With r²SCAN, we obtain for CaIn2F8 (C2/m) a field gradient Vzz (Ca) of 3.43 ×10²¹ V/m², a field gradient's asymmetry (Ca) of 0.59, a quadrupole coupling size (Ca) of 3.39 MHz, a highest NQR line (Ca) of 0.700 MHz, a field gradient Vzz (In) of 17.2 ×10²¹ V/m² and a field gradient's asymmetry (In) of 0.70.
With r²SCAN+rVV10, we obtain for SbH3C2O4F6 (Cc) a field gradient Vzz (Sb) of -5.43 ×10²¹ V/m², a field gradient's asymmetry (Sb) of 0.96, a quadrupole coupling size (Sb) of 71.3 MHz and a highest NQR line (Sb) of 19.0 MHz.
Calculations on NaTeI4 (I-4m2) with r²SCAN+rVV10 yield a field gradient Vzz (Na) of 0.06 ×10²¹ V/m², a field gradient's asymmetry (Na) of 0.00, a quadrupole coupling size (Na) of 0.142 MHz, a highest NQR line (Na) of 0.071 MHz, a field gradient Vzz (Te) of 30.0 ×10²¹ V/m² and a field gradient's asymmetry (Te) of 0.00.
With r²SCAN, we obtain for Ir3Rh3Ti2 (Pmmm) a field gradient Vzz (Ti) of 0.53 ×10²¹ V/m², a field gradient's asymmetry (Ti) of 0.99, a quadrupole coupling size (Ti) of 3.18 MHz and a highest NQR line (Ti) of 0.610 MHz.